Simulation summary

Crystal & Symmetry & System & Method & Result \\
\hline
Fe4Co3Pd & I41/amd & (110) surface, 6.1 Å film & DFT (PBEsol) & surface energy per unit area 2.3 J/m² \\
PtCoW(010) surface & Imm2 & 9.2 Å film & r2SCAN meta-GGA & mean distance to the closest neighbouring atom 2.597 Å; film thickness measured between the outermost atomic centers 7.499 Å; shortest nearest-neighbor distance 2.502 Å \\